First-principles data

| Formula | Space group | Case | Method | Remark | Electron affinity [eV] |
|---|---|---|---|---|---|
| ordered W0.5Mo0.5S2 | - | 2D sheet | r2SCAN meta-GGA | - | 4.20 |
| rhombohedral ordered SnSe0.5Te0.5 | R-3m, #166 | (11-20) surface, 4.3 Å film | HSE06 hybrid DFT | - | 3.53 |
| tetragonal sodium orthovanadate | I-42m, #121 | (100) surface, 7.5 Å film | DFT (PBEsol) | - | 3.36 |
| chalcopyrite copper gallium telluride | - | (110) surface, 8.5 Å film | HSE03 | - | 3.67 |
| SnGeO4 | P-421m | (001) surface, 18.3 Å film | DFT (PBEsol) | - | 5.74 |
| CuPt-ordered In0.5Al0.5P | - | (11-20) surface, 8.0 Å film | PW91 | - | 4.02 |
| trigonal PtNa2C2 | P-3m1, #164 | (11-20) surface, 4.5 Å film | HSE06@PBE | - | 1.97 |
| cubic MoSBr | F-43m, #216 | (001) surface, 5.0 Å film | DFT (PBE) | - | 4.54 |
| BiSbTe3 | R3m | sheet, 2 layers | PBE+D3(BJ) | doubtful | 4.38 |
| Cd2I3Cl | R-3m | sheet, 2 layers | optB86b-vdW | - | 4.39 |
| 2H-Si0.5Ge0.5 | - | (10-10) surface, 16.9 Å film, hydrogen-capped | DFT (PBEsol) | - | 3.72 |
| monoclinic HfSSe | C2/m, #12 | 2D sheet, 3 layers | HSE06@PBE | - | 4.71 |